Calculated properties

m-ZrO₂, Cl on the O site next to Nb on the Zr site (ClO–NbZr), charge 0, spin 1, on the O site with 3 Zr at a mean 2.09 Å, about C1 symmetry, nucleus: Nb with 6 O at 2.11 to 2.24 Å and 1 Cl at 2.36 Å, part of the defect and with the most spin
functional: DD-PBE0 on HSE06 geometries
remark: transition-metal guests' couplings missed their lab check; much of the isotropic part may be the PAW potential's error; the PAW potential put a test molecule's isotropic part far off; the orbital term is left out, and may be large
A_iso(⁹³Nb): -221 MHz